Computed values

Within r2SCAN meta-GGA, Mn2Pd9Bi (P4/mmm) is found to have a site moments (Mn) of 4.19 μB.

Ti2RhAl (F-43m) was studied in r2SCAN meta-GGA, where its site moments (Rh) equals -0.12 μB.